When butylamine adsorbed on clean molybdenum (110) surface (surface cell area 1.12 nm²) is calculated with r2SCAN+rVV10, the supercell dipole moment change due to adsorption, positive when the positive end points to the vacuum is 0.66 e Å, the Δφ on adsorption is -1.09 eV, the shift in the adsorption energy due to zero-point vibrations is 0.02 eV and the ΔS_ads^harm at 250 °C, 1 bar is -185 J/(mol K).

When SiH4 adsorbed on amorphous SiO2 with 4.1 OH/nm² (surface cell area 1.45 nm²) is calculated with r2SCAN+rVV10 (remark: one patch of a glass that a learned potential made; the slab has a lower form), the supercell dipole moment change due to adsorption, positive when the positive end points to the vacuum is 0.02 e Å, the shift in the adsorption energy due to zero-point vibrations is 0.04 eV and the ΔS_ads^harm at 250 °C, 1 bar is -110 J/(mol K).

We ran r2SCAN+rVV10 on phenylphosphonic acid adsorbed on amorphous Al2O3 with 7.2 OH per nm² (1.11 nm² cell) (remark: includes a surface proton's move; one patch of a glass that a learned potential made; the slab has a lower form) and found that its supercell dipole moment change due to adsorption, positive when the positive end points to the vacuum is 0.31 e Å, its shift in the adsorption energy due to zero-point vibrations is 0.04 eV and its ΔS_ads^harm at 250 °C, 1 bar is -239 J/(mol K).

We ran r2SCAN+rVV10 on trimethoxy(propyl)silane adsorbed on β-Si3N4(0001) slab carrying 6.0 OH and 6.0 NH surface groups per nm² (surface cell area 1.50 nm²) (remark: the slab has a lower form) and found that its supercell dipole moment change due to adsorption, positive when the positive end points to the vacuum is 0.77 e Å and its shift in the adsorption energy due to zero-point vibrations is 0.05 eV.

We ran r2SCAN+rVV10 on iodoethane adsorbed on bare Cu(111) (0.88 nm² cell) and found that its supercell dipole moment change due to adsorption, positive when the positive end points to the vacuum is 0.58 e Å, its Δφ on adsorption is -1.17 eV, its shift in the adsorption energy due to zero-point vibrations is -0.01 eV and its ΔS_ads^harm at 250 °C, 1 bar is -152 J/(mol K).

When bis(acetylacetonato)dioxomolybdenum adsorbed on clean tungsten (110) surface (surface cell area 1.48 nm²) is calculated with r2SCAN+rVV10 (remark: the adsorbed molecule has a nearly broken bond), the supercell dipole moment change due to adsorption, positive when the positive end points to the vacuum is 1.08 e Å, the Δφ on adsorption is -1.31 eV, the shift in the adsorption energy due to zero-point vibrations is -0.07 eV and the ΔS_ads^harm at 250 °C, 1 bar is -267 J/(mol K).

We ran r2SCAN+rVV10 on MoOF4 adsorbed on 2×1-reconstructed Si(100) with both atoms of each dimer terminated by one H apiece (surface cell area 1.18 nm²) (remark: an electron probably moves on adsorption) and found that its supercell dipole moment change due to adsorption, positive when the positive end points to the vacuum is -0.26 e Å, its shift in the adsorption energy due to zero-point vibrations is 0.01 eV and its ΔS_ads^harm at 250 °C, 1 bar is -158 J/(mol K).